DFT results

We ran harmonic transition-state theory on RPBE//rev-vdW-DF2 on the surface reaction CH3NC(CH3)NCH_ads → CH3NC(CH3)NC_ads + H_ads on single-crystal Ru(10-15) and found that its log10 of the forward rate constant in s⁻¹ at 200 °C is 13.0, its log10 of the forward rate constant in s⁻¹ at 300 °C is 13.1, its log10 of the forward rate constant in s⁻¹ at 400 °C is 13.1 and its base-10 logarithm of the per-site reverse rate constant in s⁻¹ at 300 °C and unit coverages is 6.0.
When the reaction CHNH2* → NH2* + CH* on Mo(111) is calculated with harmonic transition-state theory on rev-vdW-DF2 (remark: this method missed its lab check on barriers), the log10 of the forward rate constant in s⁻¹ at 200 °C is 8.7, the log10 of the forward rate constant in s⁻¹ at 300 °C is 9.5, the log10 of the forward rate constant in s⁻¹ at 400 °C is 10.1 and the base-10 logarithm of the per-site reverse rate constant in s⁻¹ at 300 °C and unit coverages is -2.7.